First-principles data

When the etch step *Ir + *OH + HCl(g) → *Ir-Cl + H2O(g) (HCl turning OH into H2O; once the site has reacted with 1 HCl) on bare (110) facet of IrO2 (A = 1.20 nm² per surface cell) is calculated with rev-vdW-DF2//r²SCAN+rVV10 (remark: not checked against measurements; a better way to the gas may need less; its electronic state is in doubt; no saddle was found), the overall barrier (largest rise from any state to a later one, desorption included) is 2.28 eV.
We ran CCSD(T)//ωB97X-D3(BJ) on O-atom loss on electron ionization of gaseous IrO2(OH)2 (products: IrO(OH)2⁺ + O + 2 e⁻) (remark: not checked against measurements; some of this molecule's thresholds have a large triples correction) and found that its thermochemical threshold energy at 0 K is 12.40 eV.
When the band of the O-H stretch of weakly hydrogen-bonded OH bonded to Si (3 modes per cell) at the reacting site before the step O-H* + Si(nPr)(OMe)3 → O-Si(nPr)(OMe)2* + MeOH on α-cristobalite SiO2(101) with 4.9 single silanols per nm² (1.6 nm² cell) is calculated with rev-vdW-DF2 (remark: such values missed their lab check in r2SCAN+rVV10), the harmonic wavenumber (intensity-weighted mean) is 3538 cm-1.
We ran r²SCAN+rVV10 on one Nb atom on free-standing monolayer 1H-WSe2 with one W vacancy (at its deepest site) (remark: the spin state depends on the k-mesh) and found that its Hirshfeld moment of Nb is 0.07 μB and its net spin moment is 1 μB.
When gaseous HfF3 (name: hafnium trifluoride) is calculated with r²SCAN-D4//ωB97X-D3(BJ) (remark: not checked against measurements), the vertical ionization energy is 8.49 eV, the adiabatic ionization energy is 8.05 eV, the vertical electron affinity is 1.04 eV, the adiabatic electron affinity is 1.02 eV and the anion vertical detachment energy is 1.13 eV.
When the substitutional-interstitial Ti-N pair (Ti on the Al site) in Al (Fm-3m, no. 225) (separated by 3.51 Å, 2 host atoms adjacent to both, 4 Al around N, 108-site supercell) is calculated with RPBE on rescaled r²SCAN geometries (remark: not checked against measurements; takes r2SCAN's k-mesh correction, which is too large for this functional; the interaction reaches far, so further shells and periodic images may matter), the binding energy (positive if they attract) is -0.151 eV.
We ran DFT (LDA) on Zr-doped o-HfO2 (Pca2₁) at 50% of the cation sites, with the dopants layered in successive adjacent cation planes perpendicular to b (unstressed Hf16Zr16O64 supercell, single-domain, long axis labelled 1, positive 3 along the polarization relative to the fluorite parent phase) (remark: not checked against measurements) and found that its elastic constant C11 is 419 GPa, its elastic constant C22 is 408 GPa, its elastic constant C33 is 389 GPa, its elastic constant C23 is 137 GPa, its elastic constant C13 is 133 GPa and its elastic constant C12 is 170 GPa.
We ran DFT-r2SCAN on PdSrTl2 (Cmcm, no. 63) (r2SCAN-relaxed structure, a < c < b) and found that its ballistic conductance per area (across the (111) plane) is 0.502 ×10¹⁵ S/m².
We ran DFT-r2SCAN on Si (Fd-3m, no. 227) (under isotropic tensile stress) and found that its volume change (at 12% mean linear strain) is 40.5 %, its volume change (at 14% mean linear strain) is 48.2 %, its volume change (at 16% mean linear strain) is 56.1 % and its volume change (at 18% mean linear strain) is 64.3 %.
We ran B2GP-PLYP-D3(BJ)//ωB97X-D3(BJ) on the gas-phase dissociative ionization e⁻ + EtCHO → CH2CH2CHO + H⁺ + 2 e⁻ (parent molecule: propanal) (remark: this method's mean absolute error is over its lab check's limit) and found that its thermochemical threshold energy at 0 K is 17.80 eV.
We ran rev-vdW-DF2 on the dissociation of adsorbed CH2C to adsorbed CH2 and C on the Si termination of PtSi(011) (cell with b < a < c) (remark: not checked against measurements; the surface itself rearranges) and found that its reaction energy (each species adsorbed separately) is 1.27 eV.
When LaRhSn (P-62m, no. 189) (structure optimized with r2SCAN) is calculated with HSE06 + Boltzmann transport with a constant mean free path (remark: the same calculation in r2SCAN missed its lab check), the apparent carrier density from the size of the mean Hall coefficient at 295 K is 3.05 ×10²² cm⁻³ and the Hall mobility at 295 K per nm of mean free path is 1.02 cm²/(V s).
When the asymmetric Σ3 (552)/(112)[1-10] tilt grain boundary in CsCl-type RuAl is calculated with DFT-r2SCAN (remark: not checked against measurements), the grain boundary energy is 1.587 J/m² and the excess volume per area is 0.30 Å.
When gaseous HfCpBr⁻ (doublet, anion of: bromo(cyclopentadienyl)hafnium) is calculated with ωB97M-V//ωB97X-D3(BJ), the electronic energy of the quartet relative to the doublet is 0.48 eV.
When the aqueous cleavage of the Si-Si bond of Si(OH)2-Si on an edge of a ten-atom cage cut from silicon and capped with H, as on a (100) face (a cluster model of silicon) by OH⁻ (3 further explicit waters, etchant at 1 mol/L, associative path) is calculated with r²SCAN-D4/SMD//B3LYP-D4 (remark: this method missed its lab check; the change with temperature is unreliable), the log10 of the Eyring rate per bond in s⁻¹ (80 °C, 1 mol/L of etchant) is 3.3.
When Ge substituting for one Si atom in the outermost atomic layer of Si-terminated TaSi2(10-12) is calculated with r²SCAN+rVV10 on rescaled rev-vdW-DF2 geometries (remark: the same calculation in rev-vdW-DF2 missed its lab check on pure metals), the substitution energy (Ge taken from solid Ge, Si returned to solid Si) is -0.14 eV and the segregation energy (from the like site 4.2 Å deep, negative if this site is favored) is -0.60 eV.
When Cu2InLu2 (P4/mbm, no. 127) (structure optimized with r2SCAN) is calculated with r²SCAN + Boltzmann transport with a constant mean free path (remark: this method missed its lab check; so anisotropic that a polycrystal's value can lie far from the mean), the ordinary weak-field Hall coefficient at 295 K (negative if electron-like) (field along a) is 1.91 ×10⁻¹⁰ m³/C, the ordinary weak-field Hall coefficient at 295 K (negative if electron-like) (field along c) is 0.772 ×10⁻¹⁰ m³/C and the ordinary weak-field Hall coefficient at 295 K (negative if electron-like) (averaged over directions) is 1.53 ×10⁻¹⁰ m³/C.
We ran ωB97M-V without VV10//ωB97X-D3(BJ) on gaseous SeCl (name: selenium monochloride) and found that its dipole moment is 0.78 D.
We ran CCSD(T) with measured sublimation enthalpies on the reaction Rh(C2H4)2(acac)(g) → Rh(s) + 2 C2H4(g) + 3/2 C2H2(g) + 2 CO(g) + 2 H2(g) (acac: acetylacetonate) and found that its reaction enthalpy at 298 K is 4.93 eV.
When 2H-MoSe2 (P63/mmc) substitutionally doped with tantalum to 5.0×10²⁰ cm⁻³ (3.12% of the molybdenum sites) (layered bulk, neutral dopants in a periodic supercell, undoped r2SCAN+rVV10 lattice parameters, without SOC) is calculated with r²SCAN on r²SCAN+rVV10 geometries (remark: not checked against measurements), the shift of the valence band edge on doping (aligned at the host's cores) is 0.052 eV, the spectral weight kept by the valence band edge is 96 %, the share of the valence band edge on Ta is 2.5 %, the shift of the conduction band edge on doping (aligned at the host's cores) is 0.027 eV, the spectral weight kept by the conduction band edge is 98 % and the share of the conduction band edge on Ta is 0.5 %.
We ran DFT-r2SCAN on Si2W (I4/mmm, no. 139) (C11b phase, pure shear stress on the (001) plane in the [100] direction) and found that its volume change (at 1.4% shear strain) is 0.0 %, its volume change (at 3.5% shear strain) is 0.1 %, its volume change (at 7% shear strain) is 0.3 %, its volume change (at 10.5% shear strain) is 0.8 %, its volume change (at 14% shear strain) is 1.4 % and its volume change (at 17.5% shear strain) is 2.2 %.
We ran harmonic transition-state theory on RPBE//rev-vdW-DF2 on the reaction Ti(cyclo[CCHCHCHCHCH])* → Ti* + cyclo[CCHCHCHCHCH]* on Si-terminated C49-TiSi2(021) (axes a < c < b) and found that its log10 of the forward rate constant in s⁻¹ (200 °C) is -8.5, its log10 of the forward rate constant in s⁻¹ (300 °C) is -4.7, its log10 of the forward rate constant in s⁻¹ (400 °C) is -2.0 and its log10 of the backward rate constant in s⁻¹ (300 °C, per site at unit coverages) is 0.9.
When 4H-SiC(0001), with one H on each top Si atom, after adsorbing 3.1 HCl per nm² (A = 0.98 nm² per surface cell) is calculated with r²SCAN+rVV10 (remark: a rebuilt layer, which a real surface needn't reach; on the hexagonally stacked one of this polytype's two terraces), the mean Bader charge before the modification (lifted surface Si bonded to 1 Cl and 1 H of the added atoms) is 2.87 e, the mean Bader charge after the modification (lifted surface Si bonded to 1 Cl and 1 H of the added atoms) is 2.86 e, the mean length of the intact back bonds to C before the modification (lifted surface Si bonded to 1 Cl and 1 H of the added atoms) is 1.879 Å and the mean length of the intact back bonds to C after the modification (lifted surface Si bonded to 1 Cl and 1 H of the added atoms) is 1.891 Å.
When one B atom in Ta(110) (substitutional site, top surface layer) (B shifts off the site during geometry optimization) is calculated with rev-vdW-DF2, the height of B above the clean surface's top atoms is -0.58 Å, the displacement of B from the lattice site is 0.94 Å, the distance from B to the nearest Ta is 2.33 Å, the Bader charge of B is -1.17 e and the largest displacement of a host atom is 0.09 Å.
We ran a collision-limit estimate on ωB97M-V//PBE0-D3(BJ) on the gas-phase reaction ZnHCl → ZnH + Cl (remark: not checked against measurements) and found that its log10 of an upper bound on the high-pressure rate constant in s⁻¹ (200 °C) is -33.9, its log10 of an upper bound on the high-pressure rate constant in s⁻¹ (300 °C) is -25.2 and its log10 of an upper bound on the high-pressure rate constant in s⁻¹ (400 °C) is -19.0.
When the point defect Co_i in m-HfO2 (spin-polarized, total moment 2 μB at charge state +3 and 1 μB at charge state +2) is calculated with DFT-r2SCAN, the mass-weighted displacement ΔQ between the charge states (+3/+2) is 1.79 amu^½ Å and the largest displacement of an atom between the charge states (+3/+2) is 0.06 Å.
When MgCp2 adsorbed on amorphous Al2O3 with 7.2 OH per nm² (coverage 0.90 per nm², intact) is calculated with r²SCAN+rVV10 (remark: partly dissociated, with a bond stretched by over 18%; one small patch, and a learned potential made the glass; the surface is metastable, as it has a lower form; a bond of the surface opens), the deformation energy of the surface is 2.49 eV, the deformation energy of the adsorbate is 4.03 eV, the interaction energy of the deformed adsorbate and surface is -8.19 eV and the nonlocal dispersion term of the adsorption energy is -0.65 eV.
We ran transition-state theory on r²SCAN+rVV10 on the etch step (*Ge)2(*GeH)SiH + Cl2(g) → (*Ge)2SiHCl + *GeHCl (Cl2 breaking the Si-Ge dimer bond) on Si0.5Ge0.5(100)-(2×1) surface, each dimer atom capped by one H (reactant-state bonds at one Si centre: r(Si–H) = 1.49 Å, r(Si–Ge) = 2.38/2.39/2.44 Å, cell area = 1.22 nm²) (remark: this method missed its lab check on barriers; a lower path may exist; one random arrangement of the alloy) and found that its log10 of the rate of crossing the barrier in s⁻¹ (from the gas at 1 Torr, per free site, 25 °C) is 1.4, its log10 of the rate of crossing the barrier in s⁻¹ (from the gas at 1 Torr, per free site, 250 °C) is 2.1, its log10 of the rate of crossing the barrier in s⁻¹ (from the gas at 1 Torr, per free site, 600 °C) is 2.6, its log10 of the rate constant of crossing the barrier in s⁻¹ (from the adsorbed state, 25 °C) is 7.5, its log10 of the rate constant of crossing the barrier in s⁻¹ (from the adsorbed state, 250 °C) is 9.6 and its log10 of the rate constant of crossing the barrier in s⁻¹ (from the adsorbed state, 600 °C) is 10.7.
When CH3 adsorbed on Ir(111) precovered with 7.8 CH3 per nm² (1.03 nm² cell) is calculated with rev-vdW-DF2, the net Bader charge on the adsorbate is -0.14 e, the work function change on adsorption is -0.11 eV and the highest harmonic wavenumber of the adsorbate is 3088 cm-1.
When an inhibitor layer of acetic acid (bound by AcOH + NH2* → C2H3O2* + NH3) on amorphous Si3N4, surface groups: 4.3 NH2/nm² + 4.3 NH/nm² (slab cell with a surface area of 1.16 nm²) is calculated with rev-vdW-DF2//r²SCAN+rVV10 (remark: r2SCAN+rVV10 missed its lab check on layers' densities and losses; one patch of a glass that a learned potential made; the slab has a lower form), the saturation coverage (until sites run out or further molecules gain over 0.6 eV less than the first) is 4.3 molecules per nm².
We ran r²SCAN+rVV10 on wurtzite AlN with 16.7% Zn and 16.7% Ti on the cation sublattice ((0001) film, biaxial strain ε = -2%, one quasi-random cation arrangement in an Al32Zn8Ti8N48 cell) (remark: this method missed its lab check) and found that its electromechanical coupling kt² is 3.3 %.
We ran DFT-r2SCAN on polar orthorhombic (Pca21) HfO2 with Sn on 6.25% of the cation sites ((001) film at -2% biaxial strain, one quasi-random Hf30Sn2O64 cell, single domain, axis 1 the long one and 3 along the polarization as counted from fluorite) (remark: not checked against measurements) and found that its piezoelectric constant e33 is -0.80 C/m², its piezoelectric constant e31 is -1.28 C/m², its piezoelectric constant e32 is -1.48 C/m², its piezoelectric constant e15 is -0.14 C/m² and its piezoelectric constant e24 is 0.70 C/m².